anatase TiO2 (I41/amd), substitutional Co on the Ti site, charge 0, spin 1/2, about C2v symmetry, nucleus: O with 1 Co at 1.88 Å and 2 Ti at 1.94 to 2.00 Å, 1.88 Å from the atom with the most spin, mean of 2 alike; r2SCAN on HSE06 geometries (remark: a lower, rearranged state exists); ¹⁷O quadrupolar coupling constant CQ: -5.55 MHz; N↑ − N↓ in the atom's Voronoi cell: 0.032 electrons
gaseous CFBrI2, name: bromofluorodiiodomethane; G0W0@ωB97X-D3(BJ)//ωB97X-D3(BJ) (remark: not checked against measurements); electron binding energy of occupied level 11, numbered downward from the highest with degenerate levels taken together: 20.6 eV; electron binding energy of occupied level 12, numbered downward from the highest with degenerate levels taken together: 22.1 eV; electron binding energy of occupied level 13, numbered downward from the highest with degenerate levels taken together: 23.4 eV; electron binding energy of occupied level 14, numbered downward from the highest with degenerate levels taken together: 26.1 eV; electron binding energy of occupied level 15, numbered downward from the highest with degenerate levels taken together: 38.9 eV
amorphous In-Zn oxide (In:Zn = 1:5), Zn atom (bonded to 4 O at 1.97 to 2.00 Å), defect-free, quenched sample 3; r2SCAN with semicore states (remark: such values missed their lab check; a learned potential made the glass); QCC C_Q for Zn-67: 5.5 MHz
cassiterite (SnO2), Sb-N pair (Sb(Sn)–N(O)), charge +1, spin 1/2, about Cs symmetry, nucleus: O with 1 Sb at 2.00 Å and 2 Sn at 2.12 Å, 2.85 Å from the atom with the most spin, mean of 2 alike; r2SCAN on HSE06 geometries; ¹⁷O quadrupolar coupling constant CQ: 6.61 MHz; N↑ − N↓ in the atom's Voronoi cell: 0.019 electrons
β-Si3N4(0001) with NH2 and NH coverages of 6.0 and 6.0 nm⁻², band of the antisymmetric N-H stretch of NH2 bonded to Hf (one mode per cell) at the reacting site before the step N-Hf(NH2)(NEtMe)2* + NH3 → N-Hf(NH2)2(NEtMe)* + HNEtMe (earlier: Hf(NEtMe)4 binds at N-H and loses NEtMe as HNEtMe, then NH3 replaces the grafted group's NEtMe with NH2, releasing HNEtMe), computational cell 1.5 nm² in area; rev-vdW-DF2; d_avg of the bonds involved in the stretching mode: 1.023 Å
gaseous TiCp2Cl, name: chlorobis(cyclopentadienyl)titanium; binary-encounter-Bethe (BEB) theory on Hartree-Fock orbitals with an ωB97M-V threshold (remark: not checked against measurements); Maxwellian-averaged ionization rate coefficient at an electron temperature of 2 eV: 1.2e-15 m³/s; Maxwellian-averaged ionization rate coefficient at an electron temperature of 3 eV: 7.6e-15 m³/s
Ga_As near the Al2O3/As-terminated GaAs(001) interface, 6.5 Å into the GaAs from interface 2, the lower As-terminated (001) face of GaAs against Al2O3, at a site bonded to 4 Ga, Fermi level at the VBM of GaAs, against α-Ga and grey As; HISS (remark: one site in one model; not converged with the cell's size; a hybrid's energy for a metal is a doubtful reference; not checked against measurements); defect formation energy in charge state +1: 2.60 eV; defect formation energy in charge state 0: 2.68 eV
alpha-quartz GeO2 (P3121), vacancy of O next to interstitial H, charge -1, atom: O with 2 Ge at 1.73 to 1.83 Å, 2.8 Å from the defect; r²SCAN (remark: the vacancy's electrons may be shared out unevenly); ground-state Bader charge of O: -1.26 e; defect-induced change in the Bader charge on oxygen: 0.00 e
monoclinic ZrO2, Si-C pair (Si(Zr)–C(O)), charge +3, spin 1/2, on the O site with 3 Zr at a mean 2.09 Å, about C1 symmetry, nucleus: C with 2 O at 1.33 to 1.37 Å, 1 Si at 1.85 Å and 1 Zr at 2.73 Å, part of the defect and with the most spin; DD-PBE0 on HSE06 geometries; carbon-13 contact hyperfine coupling: 104 MHz; ¹³C anisotropic hyperfine parameter b (A∥ = a + 2b): 52.1 MHz; N↑ − N↓ in the atom's Voronoi cell: 0.539 electrons
Si–Cl bond scission by OH⁻(aq) in the Si(SiH3)3–Cl cluster representing a halogen-etched Si surface, with 1 more explicit water and 1 M etchant, direct path bypassing any adduct; ωB97M-V/SMD//B3LYP-D4 (remark: this method missed its lab check; with so few waters the separated reactants lie too high, so the etchant seems too reactive); Gibbs free energy of association of the separated reactants into the reactant complex at 25 °C: 28.1 kJ mol⁻¹; Gibbs free energy of the product complex relative to the separated reactants at 25 °C: -103.2 kJ mol⁻¹
4H-SiC (P63mc), vacancy-Cl pair (V(Si)–Cl(C)), hk configuration, Si(h) and C(k) sites, total magnetic moment 1 μ_B for q = +2 and 2 μ_B for q = +1; r²SCAN (remark: the spin is unsure; may be a broken-symmetry spin state); ΔQ (+2/+1): 0.72 amu^½ Å; maximum atomic displacement between charge states +2 and +1: 0.07 Å
AlH2F on Al-terminated Ni2Al3(10-11); optB88-vdW//rev-vdW-DF2 (remark: the same calculation in rev-vdW-DF2 missed its lab check); adsorption energy E_ads (negative = bound): -2.33 eV; formation energy relative to Al(s), HF(g) and H2(g): -3.00 eV
wurtzite AlN (P63mc), Na on Al's site, charge 0, spin 1, about Cs symmetry, nucleus: Al with 4 N at 1.87 to 1.91 Å, 1.91 Å from the atom with the most spin, mean of 2 alike; HSE06 (remark: the isotropic part lacks core polarization); smallest-magnitude principal component of A(²⁷Al): -11.0 MHz; aluminum-27 A-tensor principal value ranked second by magnitude: -12.4 MHz; largest-magnitude principal component of A(²⁷Al): -12.7 MHz
amorphous Ga2O3, Ga atom (bonded to 4 O; to 5 O without the defect; 2.74 Å from the defect) at interstitial H (charge -1; as H on metal; nearest metals Ga at 1.5 Å, Ga at 2.2 Å, Ga at 2.7 Å, Ga at 2.8 Å and Ga at 2.9 Å); HSE06 on r2SCAN geometries (remark: such values missed their lab check; a learned potential made the glass; usually not the lowest form at this charge); gallium-71 quadrupolar coupling C_Q: -19.1 MHz
monoclinic HfO2(001)/amorphous SiO2 stack, O vacancy (charge -1; spin moment 1 μB; 2.5 Å into the monoclinic HfO2 from the interface; nearest its centre are Hf at 1.9 Å, Hf at 2.1 Å and Hf at 2.2 Å) in a stack; PBEsol on HSE06 geometries (remark: atoms' shifts narrowly missed their lab check; one small model of the interface); initial-state Hf 4f binding energy shift due to the defect, for a single atom 1.9 Å from the defect centre: -0.74 eV; initial-state Hf 4f binding energy shift due to the defect, for a single atom 2.1 Å from the defect centre: -0.71 eV; initial-state Hf 4f binding energy shift due to the defect, for a single atom 2.2 Å from the defect centre: -0.63 eV; initial-state Hf 4f binding energy shift due to the defect, for a single atom 2.3 Å from the defect centre: -0.34 eV; initial-state O 1s binding energy shift due to the defect, for a single atom 2.5 Å from the defect centre: -0.14 eV; defect-induced O 1s core-level binding energy shift (initial-state approximation, mean of 2 atoms at 2.6 Å from the defect centre, lower-valued of 2 groups there): -0.19 eV
HF(aq) with H3O⁺(aq) cleaving the Si-Si bond of SiH(OH)-Si on an edge of a ten-atom silicon cluster capped with H modelling a (100) surface, 3 further explicit waters, etchant at 1 mol/L, its parts already together, a second alternative to the lowest path found, direct path with no adduct; PBE0-D3(BJ)/SMD//B3LYP-D4 (remark: this method missed its lab check); Δ‡G at 25 °C (greatest increase from the reactants or any preceding local minimum): 108.2 kJ mol⁻¹
bare Co(0001) surface, ordered monolayer of the alcohol C18H38O (R-OH → RO* + ½ H2, R = octadecyl), molecular coverage 4.76 nm⁻², 1 per periodic cell; optB88-vdW on rev-vdW-DF2 geometries (remark: this kind of calculation missed its lab check; such changes were mostly too negative; noisy by about 0.05 eV); coating-induced work function change: -2.06 eV
a-InGaO (In:Ga = 1:1), Ga atom (bonded to 4 O; 3.04 Å from the defect) at an O vacancy (charge 0; the missing O was bonded to 3 In and 1 Ga; nearest metals In at 1.7 Å, Ga at 1.8 Å, In at 2.2 Å, In at 2.6 Å and Ga at 3.0 Å); HSE06 on r2SCAN geometries (remark: such values missed their lab check; a learned potential made the glass; the sign means little, as η is near 1); gallium-71 quadrupolar coupling C_Q: -25.9 MHz
bare GaN(10-10), Zr atom (bonded to 4 Cl, and to 2 N of the surface) of intact adsorbed ZrCl4, coverage 1.01 per nm²; HSE06 ΔSCF on r2SCAN+rVV10 geometries (remark: not checked against measurements; less sure, as electrons probably drifted into a level that the hole pulls down; less sure for a transition metal in a compound); shift in Zr 3d5/2 core ionisation energy relative to zirconium attached to 4 Cl in ZrCl4 gas: -2.15 eV
A-type La2O3, substitutional Mn on the La site, charge 0, spin 2, about C1 symmetry, nucleus: O with 1 Mn at 1.93 Å and 3 La at 2.40 to 2.43 Å, 1.93 Å from the atom with the most spin; DD-PBE0 on HSE06 geometries; isotropic hyperfine interaction with the oxygen-17 nucleus: -0.30 MHz; ¹⁷O dipolar hyperfine coupling T (A∥ = a_iso + 2T): 1.99 MHz; ¹⁷O quadrupolar coupling constant CQ: -3.08 MHz; N↑ − N↓ in the atom's Voronoi cell: 0.025 electrons
diffusion of the pair of substitutional S and a vacancy on Al sites along the coincidence interface of Al3Sc(111) with O-terminated α-quartz SiO2(0001), 3:4 surface unit cells, twist angle 30°, in-plane strain in SiO2 of 1.7% and 1.7%; RPBE (remark: the same calculation in r2SCAN missed its lab check; an idealized interface; a lower structure may exist); migration energy barrier in the [10-1] direction: 2.80 eV; migration energy barrier in the [-12-1] direction: 2.80 eV; lowest-direction migration energy relative to bulk: 1.57 eV; migration barrier in the easiest direction minus the bulk's, plus the segregation energy: -2.30 eV
neutral Os atom interacting with a neutral Tl atom in vacuum, collision: head-on, energy: CM frame, electronic state: lowest found; scalar-relativistic PBE0 (remark: not checked against measurements; lacks spin-orbit coupling, which matters here); turning-point distance for a collision energy of 1 eV: 2.098 Å; turning-point distance for a collision energy of 3 eV: 1.998 Å; turning-point distance for a collision energy of 10 eV: 1.810 Å; turning-point distance for a collision energy of 30 eV: 1.573 Å; turning-point distance for a collision energy of 100 eV: 1.288 Å
gas-phase dissociative electron attachment e⁻ + Ga(SiMe3)Cl2 → GaCl2 + SiMe3⁻; CCSD(T)//ωB97X-D3(BJ) (remark: not checked against measurements); reaction threshold energy from thermochemistry at 0 K: 2.28 eV
RuSi (Pm-3m), vacancy-mediated migration of Os, Ru sublattice, paired with V_Ru, rich limits at the elemental references or the onset of spontaneous vacancy formation, other compounds not considered; optB86b-vdW on r2SCAN geometries (remark: the same calculation in r2SCAN missed its lab check; sensitive to the numerical settings; diffusion in real samples may be far faster); activation energy for diffusion including vacancy formation in the ruthenium-rich limit: 5.61 eV; activation energy for diffusion including vacancy formation in the silicon-rich limit: 5.01 eV
B4 ZnO, substitutional Pd on the Zn site, charge 0, spin 1, about Cs symmetry, nucleus: O with 4 Zn at 1.98 to 2.00 Å, 3.06 Å from the atom with the most spin; r2SCAN on HSE06 geometries (remark: in a test radical the isotropic part was over 25% off the all-electron value); isotropic hyperfine interaction with the oxygen-17 nucleus: -6.22 MHz; ¹⁷O dipolar hyperfine coupling T (A∥ = a_iso + 2T): -1.37 MHz
C (Fd-3m), Sn-O pair (Sn(C)–O(C)), defect charge -1, electron spin 1/2, point symmetry ~C1; DD-PBE0 on HSE06 geometries; spin population summed over all C atoms: 0.91 electrons; spin population summed over all O atoms: 0.09 electrons; spin population summed over all Sn atoms: 0.01 electrons
TaC (Fm-3m), isolated 1.93 nm thick (111) slab, thickness 15 atomic layers, two Ta-terminated surfaces, T = 300 K, I ∥ [1-21]; RPBE on rescaled r2SCAN geometries (remark: not checked against measurements); width-normalised Sharvin conductance GSh/W: 13.3 G₀/nm; ballistic electrical conductance divided by cross-section area: 0.527 ×10¹⁵ S/m²; ballistic conductance per area normalized to the bulk value: 0.483; conductivity ratio σ/σ_bulk assuming equal, constant relaxation times: 0.263
SiF3CH3* → SiF2CH3* + F* on the Ni/Si-terminated NiSi(010) surface (lattice parameters b < a < c); RPBE//rev-vdW-DF2 (remark: not checked against measurements); ΔE of reaction with adsorbates at infinite separation: -0.31 eV
amorphous Ga-Zn oxide (Ga:Zn = 1:2), O atom (bonded to 4 Zn; 3.37 Å from the defect) at an O vacancy with one H 3.9 Å away (charge -1; as H on metal; the missing O was bonded to 4 Zn; the metals nearest to the vacant site are Zn at 1.6 Å, Zn at 1.8 Å, Zn at 1.9 Å, Zn at 2.1 Å and Zn at 2.9 Å); LAK on r2SCAN geometries (remark: such values missed their lab check; a learned potential made the glass; it may ionize in a larger cell; metals trap two of the electrons, and in HSE06 such forms are almost never as stable as charge +1); ¹⁷O C_Q: -2.44 MHz
Mg-doped, O-deficient Pca2_1 HfO2 with Mg on 3.12% of cation sites and O vacancies on 1.56% (charge-compensating) plus 3.12% (uncompensated) of the O sites, zero external stress, one Hf31MgO61 SQS supercell, one domain, index 1 for the long axis and 3 for the polar axis, pointing along P relative to fluorite; HSE06 (remark: not checked against measurements); elastic tensor component C44: 90 GPa; elastic tensor component C55: 78 GPa; elastic tensor component C66: 120 GPa
W substituting for Ru at the RuAl(110)/Ta-terminated WC-type TaN(0001) coincidence interface, substituting on the most open Ru site, one solute atom per 1.51 nm², matched at 6:10 surface cells, rotated by 24.7°, TaN strained by 1.6% and -0.5%; r²SCAN (remark: not checked against measurements; an idealized interface, with no sites tried inside the TaN); segregation energy relative to a substitutional site in bulk RuAl (negative = favorable segregation): 0.32 eV
MoSi2 (I4/mmm), F migration by the interstitial mechanism; RPBE on rescaled r2SCAN geometries (remark: not checked against measurements); diffusion barrier in the (001) plane without zero-point correction: 0.41 eV; diffusion barrier in the (001) plane with r2SCAN zero-point correction: 0.39 eV